First-principles data

Compound, Symmetry, Method, Result, experiment
CsAgTe2, C2/m, r2SCAN+rVV10 shifted to the HSE06 gap, refractive index n for 589 nm light polarised normal to (001) 2.32; refractive index nb at 589 nm 2.74; refractive index na at 589 nm 3.54, -
K2PbUSe4, P2/m, r2SCAN+rVV10 shifted to the HSE06 gap, "refractive index approximately perpendicular to (001) at a wavelength of 589 nm 2.34; n (λ = 589 nm, E at 5° to a) 2.63; refractive index nb at 589 nm 2.67", -
BiGaSeO6, P-31c, r2SCAN shifted to the HSE06 gap + SOC, refractive index at 589 nm (E ⊥ c) 2.29; refractive index along the c axis at 589 nm 2.35, -
C9H12BrNO3S, P-1, r2SCAN+rVV10 shifted to the HSE06 gap, "589 nm refractive index for polarization 37° off the c-axis 1.67; n (λ = 589 nm, E at 61° to a) 1.70; refractive index at 589 nm for light polarized at 32° to b 1.74", -
PbInNpCl6, P-31c, r2SCAN+rVV10 shifted to the HSE06 gap, refractive index at 589 nm (E ⊥ c) 1.93; refractive index along the c axis at 589 nm 1.85, -
RbTl2PbBr5, Immm, r2SCAN shifted to the HSE06 gap + SOC, refractive index na at 589 nm 2.38; refractive index nb at 589 nm 2.23; refractive index along the c axis at 589 nm 2.38, -
CsNaTiF6, Pbcm, r2SCAN shifted to the HSE06 gap, refractive index na at 589 nm 1.51; refractive index nb at 589 nm 1.50; refractive index along the c axis at 589 nm 1.52, -
beta-BaP2O6, -, r2SCAN shifted to the HSE06 gap, refractive index na at 589 nm 1.62; refractive index nb at 589 nm 1.64; refractive index along the c axis at 589 nm 1.66, "BaP2O6 (amorphous): refractive index 1.585 (at 589.3 nm, melt-quenched glass, nominal batch composition), refractive index 1.5899 (at 546.06 nm, melt-quenched glass)"